Calculated properties

According to MACE-MPA-0 (machine-learned potential), Co substituting for Si (CoSi) (next to 1 Ge, 2 Si and 1 Sn) in ordered Si0.5Ge0.375Sn0.125 (Cmm2, No. 35) (substitution level 1/16) has a substitutional energy of 0.8 eV.
At the r2SCAN level, Ge substituting for Al (GeAl) in AlSi2O6 (C222, No. 21) (substitution level 1/4) (remark: doubtful) shows a substitutional energy of 1.5 eV.
At the SevenNet-0 (machine-learned potential) level, Hf substituting for Ce (HfCe) in ceria (CeO2) (Fm-3m, No. 225) (substitution level 1/8) shows a substitutional energy of 0.3 eV.
At the rVV10 level, Au substituting for Sn (AuSn) in 4H-SnS2 (substitution level 1/18) shows a substitutional energy of 2.0 eV.